{"compound": "Cr₇Sn", "space_group": "Pm3̄, No. 200", "system": "keeping the Cr₇Ge lattice", "method": "r²SCAN", "mean nearest-neighbour distance [Å]": 2.152, "avg. NN distance at the Sn site (12 neighbors) [Å]": 2.583}
{"compound": "ordered Mg₀.₅Zn₀.₅MoO₄", "space_group": "P2, No. 3", "system": "[010], [001] shear strain component = +2.25%", "method": "r²SCAN", "mean nearest-neighbour distance [Å]": 1.855, "shortest Mo–neighbor distance in the first coordination shell [Å]": 1.775, "longest Mo bond length in the first coordination shell [Å]": 1.905}
{"compound": "ordered Mg₀.₆Zn₀.₃Hg₀.₁S₀.₂Te₀.₈", "space_group": "Cm, No. 8", "system": "(100) in-plane biaxial strain of +2%, no out-of-plane cell relaxation", "method": "HSE", "mean nearest-neighbour distance [Å]": 2.659, "shortest Mg–neighbor distance in the first coordination shell [Å]": 2.408, "longest Mg bond length in the first coordination shell [Å]": 2.815}
{"compound": "Mo₈Ir", "space_group": "I4/mmm, No. 139", "system": "keeping the V₈Ir lattice", "method": "r²SCAN", "mean nearest-neighbour distance [Å]": 2.559, "avg. NN distance at the Mo site (8 neighbors) [Å]": 2.581}
{"compound": "Pb₃SnS₂Se₂", "space_group": "Pmm2, No. 25", "system": "+1.5% strain along the [100] axis, no transverse cell relaxation", "method": "HSE", "mean nearest-neighbour distance [Å]": 2.938, "shortest Pb–neighbor distance in the first coordination shell [Å]": 2.957, "longest Pb bond length in the first coordination shell [Å]": 3.229}
{"compound": "TiNi₇", "space_group": "P6̄m2, No. 187", "system": "keeping the VNi₇ lattice", "method": "GGA-PBEsol", "mean nearest-neighbour distance [Å]": 2.434, "avg. NN distance at the Ti site (12 neighbors) [Å]": 2.473}
{"compound": "TiGa₇", "space_group": "Fm3̄m, No. 225", "system": "keeping the TiAl₇ lattice", "method": "r²SCAN", "mean nearest-neighbour distance [Å]": 2.821, "avg. NN distance at the Ga site (12 neighbors) [Å]": 2.821}
{"compound": "Cu2ZnGeTe4", "space_group": "I-4", "system": "+1.5% uniaxial strain along [001], other dimensions held", "method": "r²SCAN", "mean nearest-neighbour distance [Å]": 2.593, "shortest Te–neighbor distance in the first coordination shell [Å]": 2.568, "longest Te bond length in the first coordination shell [Å]": 2.658}
{"compound": "MgMoN₂", "space_group": "P6₃/mmc, No. 194", "system": "[112̄0], [0001] shear strain component = +3%", "method": "HSE", "mean nearest-neighbour distance [Å]": 2.093, "shortest Mo–neighbor distance in the first coordination shell [Å]": 2.089, "longest Mo bond length in the first coordination shell [Å]": 2.115}
{"compound": "AlSn", "space_group": "P-6m2", "system": "on the lattice of InSn", "method": "r²SCAN", "mean nearest-neighbour distance [Å]": 2.964, "avg. NN distance at the Al site (12 neighbors) [Å]": 3.079}
{"compound": "Na2ZrSeO6", "space_group": "R-3", "system": "+2% biaxial strain in the (0001) plane, other dimensions held", "method": "HSE", "mean nearest-neighbour distance [Å]": 1.967, "shortest Zr–neighbor distance in the first coordination shell [Å]": 2.085, "longest Zr bond length in the first coordination shell [Å]": 2.085}
{"compound": "Ir₇Al₃", "space_group": "C2/m, No. 12", "system": "keeping the Pt₇Al₃ lattice", "method": "GGA-PBEsol", "mean nearest-neighbour distance [Å]": 2.560, "mean first-shell distance at the Ir site [Å]": 2.793}
{"compound": "Au7Li", "space_group": "I4/mmm", "system": "on the lattice of Au7Cu", "method": "r²SCAN", "mean nearest-neighbour distance [Å]": 2.842, "avg. NN distance at the Li site (12 neighbors) [Å]": 2.846}
{"compound": "RbH₂I", "space_group": "Pmmn, No. 59", "method": "rev-vdW-DF2", "remark": "doubtful", "mean nearest-neighbour distance [Å]": 2.013, "unit-cell edge length c [Å]": 8.532, "avg. NN distance at the Rb site (2 neighbors) [Å]": 3.323}
{"compound": "strontium copper oxychloride", "space_group": "I4/mmm, No. 139", "system": "keeping the Ca₂CuO₂Cl₂ lattice", "method": "r²SCAN", "mean nearest-neighbour distance [Å]": 2.362, "avg. NN distance at the Sr site (4 neighbors) [Å]": 2.552}
{"compound": "Fe2Rh3Pt2Ni", "space_group": "Pmm2", "system": "on the lattice of Fe2Co3Pt2Ni", "method": "r²SCAN", "mean nearest-neighbour distance [Å]": 2.442, "avg. NN distance at the Rh site (13 neighbors) [Å]": 2.652}
{"compound": "ordered Cd₂Mn₃Te₀.₅S₁.₅Se₃", "space_group": "Pm, No. 6", "system": "keeping the Cd₄Zn₆TeS₃Se₆ lattice", "method": "GGA-PBEsol", "mean nearest-neighbour distance [Å]": 2.444, "avg. NN distance at the Mn site (4 neighbors) [Å]": 2.474}
{"compound": "VCrFe₄Pt₁₈", "space_group": "I4/mmm, No. 139", "system": "(001) in-plane biaxial strain of -2.4%, no out-of-plane cell relaxation", "method": "GGA-PBEsol", "remark": "not the ground state", "mean nearest-neighbour distance [Å]": 2.664, "shortest Pt–neighbor distance in the first coordination shell [Å]": 2.661, "longest Pt bond length in the first coordination shell [Å]": 2.717}
{"compound": "simple cubic barium bismuthate", "system": "under 1.5 GPa", "method": "GGA-PBEsol", "remark": "doubtful: the cells may differ in a second way, such as a distortion that only some of them made, so their differences needn't come from the stated change", "mean nearest-neighbour distance [Å]": 2.346, "shortest Bi–neighbor distance in the first coordination shell [Å]": 2.162, "longest Bi bond length in the first coordination shell [Å]": 2.183}
{"compound": "Y₂Hg₂In", "space_group": "P4/mbm, No. 127", "system": "(100) in-plane biaxial strain of -4.5%, no out-of-plane cell relaxation", "method": "r²SCAN", "mean nearest-neighbour distance [Å]": 2.894, "shortest In–neighbor distance in the first coordination shell [Å]": 2.967, "longest In bond length in the first coordination shell [Å]": 3.109}
{"compound": "MnFe₂Ni", "space_group": "P4/mmm, No. 123", "system": "(001) in-plane biaxial strain of +1.6%, no out-of-plane cell relaxation", "method": "GGA-PBEsol", "remark": "doubtful", "mean nearest-neighbour distance [Å]": 2.473, "shortest Fe–neighbor distance in the first coordination shell [Å]": 2.470, "longest Fe bond length in the first coordination shell [Å]": 2.499}
{"compound": "Fe₂Pd₃Pt₂Ni", "space_group": "Amm2, No. 38", "system": "-4.5% strain along the [010] axis, no transverse cell relaxation", "method": "GGA-PBEsol", "mean nearest-neighbour distance [Å]": 2.515, "shortest Fe–neighbor distance in the first coordination shell [Å]": 2.447, "longest Fe bond length in the first coordination shell [Å]": 2.687}
{"compound": "Ta6V2Pd", "space_group": "Immm", "system": "+1.5% uniaxial strain along [010], other dimensions held", "method": "r²SCAN", "mean nearest-neighbour distance [Å]": 2.763, "shortest Ta–neighbor distance in the first coordination shell [Å]": 2.754, "longest Ta bond length in the first coordination shell [Å]": 3.298}
{"compound": "LuSe₃", "space_group": "Cmcm, No. 63", "system": "keeping the ScSe₃ lattice", "method": "r2SCAN+D3(BJ)", "mean nearest-neighbour distance [Å]": 2.743, "avg. NN distance at the Lu site (9 neighbors) [Å]": 2.901}